1. La₂Ru₆SiGe₃ (#187): DFT (PBEsol) mean atomic volume 16.9 Å3/atom
2. RhCu (#8): DFT (PBE) mean atomic volume 13.2 Å3/atom
3. In₆Sb₅Bi (#115): DFT (PBE) mean atomic volume 37.1 Å3/atom
4. TaMo3S8 (Imm2): rev-vdW-DF2 mean atomic volume 18.1 Å3/atom